PBE+D3(BJ) gives platinum disulfide (PtS₂) (P3̄m1) a C44 of 48.25 GPa and a ν_H of 0.185. mBJ gives HfO₄Sn (P4̄m2) an electron effective mass of 0.38 m₀. PBEsol gives SnTiS4 (P-4m2) a D(E) averaged from about 0.2 eV below to about 0.2 eV above E_F of 0.100 states/eV per atom. SevenNet-0 (machine-learned potential) gives CuMn2O3 (I4/mmm) a lowest q = 0 optical phonon frequency ν_opt (minus sign if imaginary) of 86.49 cm-1.